A Si atom (bonded to 2 N and 2 C) of intact adsorbed SiMe2(NMe2)2 on clean In$_{0.5}$Ga$_{0.5}$As(110) (areal coverage of 0.69 per square nanometer) was studied in r2SCAN+rVV10 (remark: the alloy is an ordered stand-in), where its minimum Si–N bond length equals 1.71 angstrom, its d$_{max}$(Si–N) equals 1.82 angstrom, its minimum Si–C bond length equals 1.86 angstrom, its d$_{max}$(Si–C) equals 1.87 angstrom and its perpendicular height above the outermost heavy atom of the adsorbate-free substrate equals 3.2 angstrom.
A surface Si atom (bonded to 4 N, and to N of the adsorbate; 1.5 Å below the adsorbate-free surface's top heavy atom) beside intact adsorbed pyridine on amorphous Si$_3$N$_4$ slab with 4.3 F/nm² and 4.3 NH/nm² on its surface (areal coverage of 0.86 per square nanometer) was studied in r2SCAN+rVV10 (remark: one small patch, and a learned potential made the glass; the surface is metastable, as it has a lower form), where its minimum Si–N bond length equals 1.74 angstrom, its d$_{max}$(Si–N) equals 1.85 angstrom and its length of the Si-N bond to the adsorbed species equals 2.12 angstrom.